First-principles data

r2SCAN gives an O atom (bonded to 1 In, 1 Ga and 1 Zn; to 1 In, 1 Ga and 2 Zn without the defect; 2.53 Å from the defect) at an O vacancy holding two H (charge 0; as two H on metals; the missing O was bonded to 1 In, 1 Ga and 1 Zn; nearest metals Zn at 2.1 Å, In at 2.1 Å, Zn at 2.7 Å, Ga at 3.0 Å and Ga at 3.1 Å) in amorphous InGaZnO4 (cooled at 3 K/ps) (remark: such values missed their lab check; a learned potential made the glass) a ¹⁷O quadrupole coupling constant (C_Q) of 4.46 MHz and an electric-field-gradient (EFG) asymmetry η of 0.79.